Calculations on a thin film exposing the (110) face of CrIr4 (slab thickness ca. 8 Å, Miller indices {210} referred to the underlying cubic lattice) with SCAN+rVV10 (remark: doubtful) yield a workfunction of 5.21 eV.
Calculations on a sheet of NiCuS4 with DFT-HSE06 yield a workfunction of 5.26 eV.
Calculations on the (100) surface of Pd2CuIn (I4/mmm) (6.1 Å film) with DFT-HSE06 (remark: doubtful) yield a workfunction of 4.34 eV.
With HSEsol, we obtain for a (0001)-oriented hafnium digermanide surface (#180) (16.3-Å-thick slab) a workfunction of 3.87 eV.
Calculations on a (010)-oriented Ca3Ga4Al2 surface (#12) (4.4-Å-thick slab) with DFT-PBEsol yield a workfunction of 2.88 eV.
Calculations on a (110)-oriented ScPt2Si surface (#63) (6.9-Å-thick slab) with DFT-PBEsol yield a workfunction of 5.10 eV.
With HSE12, we obtain for a thin film exposing the (100) face of platinum monoboride (about 8 Å thick, with cobalt in place of the outermost platinum) (remark: doubtful) a workfunction of 4.67 eV.
With DFT-PBEsol, we obtain for a thin film exposing the (10-10) face of MgScCu2 (about 11 Å thick, orientation given in the ordered crystal's axes, with silver in place of the outermost copper) a workfunction of 3.96 eV.
Calculations on a free-standing 2D crystal of Hf2TiSe2Te4 (#12) (1 layer thick) with rVV10 yield a workfunction of 5.03 eV.
With HSEsol, we obtain for a (11-20)-oriented C40 tantalum disilicide surface (#181) (7.9-Å-thick slab) a workfunction of 4.36 eV. Measurements on TaSi2 (P6222) find a work function of 4.71 eV (298 K).
With r²SCAN+SOC, we obtain for a (101)-oriented ordered Ta0.5Nb0.5C surface (#141) (11.9-Å-thick slab) a workfunction of 3.68 eV.
Calculations on the (110) surface of CrMnAl2 (P4mm) (10.2 Å film) with optB86b-vdW yield a workfunction of 4.67 eV.
With TM, we obtain for a (11-20)-oriented InSnBi surface (#156) (8.5-Å-thick slab) a workfunction of 4.05 eV.
Calculations on the Sc_Zr defect (site 1 of 2) in a sheet of Zr4SnSe10 (6.25% Sc-doped) with DFT-PBEsol (remark: doubtful) yield a workfunction of 5.75 eV.
Calculations on a (11-20)-oriented Zr4CN3 surface (#164) (6.4-Å-thick slab) with DFT-HSE06 yield a workfunction of 3.54 eV.
With DFT-PBEsol, we obtain for a (10-10)-oriented Y2PtTe surface (#166) (10.6-Å-thick slab) a workfunction of 3.45 eV.
Calculations on a (10-10)-oriented SrIn5 surface (#191) (13.4-Å-thick slab) with r²SCAN+rVV10 yield a workfunction of 4.09 eV.
Calculations on a (010)-oriented HfTaNiSi2 surface (#12) (3.8-Å-thick slab) with DFT (LDA) yield a workfunction of 4.40 eV.
Calculations on the (100) surface of FeGe2 (I4/mcm) (5.8 Å film) with DFT-HSE06 yield a workfunction of 4.19 eV.
With rVV10, we obtain for a free-standing 2D crystal of ordered Hf0.4Zr0.6Se0.8Te1.2 (#8) (2 ML) a workfunction of 5.02 eV.
With HSEsol, we obtain for a (100)-oriented CaBe2Ge2-type SrPd2Sb2 surface (6.9-Å-thick slab) a workfunction of 4.12 eV.
With DFT-r2SCAN, we obtain for the (100) surface of CaZn2AlSi (I-4m2) (10.0 Å film) a workfunction of 3.81 eV.
Calculations on a (10-10)-oriented Ti5In surface (#189) (8.7-Å-thick slab) with DFT-r2SCAN yield a workfunction of 3.09 eV.
Calculations on a (11-20)-oriented Cr3N surface (#182) (6.9-Å-thick slab) with HSE12s yield a workfunction of 3.73 eV.